DFT results

PBEsol ΔSCF on r2SCAN+rVV10 geometries gives a surface O atom (bonded to 3 Hf, and to Si of the adsorbate; 1.4 Å below the adsorbate-free surface's top heavy atom) beside the adsorbed product of the step O-H* + SiH3(NSi2H6) → O-SiH3* + disilazane on hydroxylated monoclinic HfO2(-111) surface (2.3 terminal OH/nm², 2.3 bridging OH/nm²) (surface coverage 0.76 nm⁻²) (remark: its lab check passed, but had no case like this; the product may have lower forms) an O 1s binding energy (referenced to the vacuum level of the adsorbate-free surface, calibrated to one measured line) of 535.90 eV and a XPS chemical shift of O 1s from the substrate component of 0.56 eV.

r2SCAN ΔSCF on r2SCAN+rVV10 geometries predicts that a surface O atom (bonded to 2 Zn, and to Sn of the adsorbate; 0.2 Å above the adsorbate-free surface's top heavy atom) beside the adsorbed product of the step O-Sn(OMe)3* + H2O → O-Sn(OH)(OMe)2* + MeOH (earlier: Sn(OMe)4 monomer binds at O-H and loses OMe as MeOH) on hydroxylated wurtzite ZnO(0001), with 5.6 bridging OH per nm² (coverage 0.92 per nm²) (remark: its lab check passed, but had no case like this; the slab has an unscreened polarization field; the slab's own field lowers the top's lines by roughly 0.2 eV against the substrate's; the product may have lower forms) has an O 1s binding energy (referenced to the vacuum level of the adsorbate-free surface, calibrated to one measured line) of 532.79 eV, a XPS chemical shift of O 1s from the substrate component of -0.49 eV and an initial-state part of BE(O 1s) − BE(substrate O 1s) of -0.58 eV.

PBEsol ΔSCF on r2SCAN+rVV10 geometries predicts that a surface O atom (bonded to Si, and to V of the adsorbate; 0.1 Å above the adsorbate-free surface's top heavy atom) beside the adsorbed product of the step O-VOCl2* + H2O → O-VCl2(OH)2* (earlier: VOCl3 binds at O-H and loses Cl as HCl) on OH-terminated α-cristobalite SiO2(101) bearing 4.9 single Si–OH groups per square nanometer (surface coverage 0.61 nm⁻²) (remark: its lab check passed, but had no case like this; the product may have lower forms) has an O 1s binding energy (referenced to the vacuum level of the adsorbate-free surface, calibrated to one measured line) of 537.31 eV and a XPS chemical shift of O 1s from the substrate component of -0.63 eV.

r2SCAN ΔSCF on r2SCAN+rVV10 geometries gives a surface O atom (bonded to 3 Zr, and to Hf of the adsorbate; 1.7 Å below the adsorbate-free surface's top heavy atom) beside the adsorbed product of the step O-H* + Hf(NEtMe)4 → O-Hf(NEtMe)3* + HNEtMe on hydroxylated (-111) surface of monoclinic ZrO2 (2.3 terminal OH/nm², 2.3 bridging OH/nm², 2.3 H2O/nm²) (surface coverage 0.75 nm⁻²) (remark: its lab check passed, but had no case like this; the product may have lower forms) an O 1s binding energy (referenced to the vacuum level of the adsorbate-free surface, calibrated to one measured line) of 534.50 eV, a XPS chemical shift of O 1s from the substrate component of -0.01 eV, an initial-state part of BE(O 1s) − BE(substrate O 1s) of -0.10 eV and a core-hole screening contribution to the O 1s BE shift relative to the substrate signal of 0.09 eV.

PBEsol ΔSCF on r2SCAN+rVV10 geometries gives a surface O atom (bonded to O and 3 Al; 3.6 Å below the adsorbate-free surface's top heavy atom) beside reacted F2 (split into 2 × F (on Al)) on a-Al2O3 (7.2 F/nm²) (surface coverage 0.90 nm⁻²) (remark: its lab check passed, but had no case like this; one small patch, and a learned potential made the glass; the surface is metastable, as it has a lower form; other products may be lower; less sure, as electrons probably drifted into a level that the hole pulls down) an O 1s binding energy (referenced to the vacuum level of the adsorbate-free surface, calibrated to one measured line) of 539.22 eV and a XPS chemical shift of O 1s from the substrate component of 1.48 eV.

r2SCAN ΔSCF on r2SCAN+rVV10 geometries predicts that a surface O atom (bonded to 2 Ti, and to Al of the adsorbate; level with the adsorbate-free surface's top heavy atom) beside intact adsorbed AlMe2(OiPr) on bare, unpassivated (101) surface of the anatase polymorph of TiO2 (surface coverage 0.86 nm⁻²) (remark: its lab check passed, but had no case like this) has an O 1s binding energy (referenced to the vacuum level of the adsorbate-free surface, calibrated to one measured line) of 536.04 eV, a XPS chemical shift of O 1s from the substrate component of 0.46 eV, an initial-state part of BE(O 1s) − BE(substrate O 1s) of 0.03 eV and a core-hole screening contribution to the O 1s BE shift relative to the substrate signal of 0.43 eV.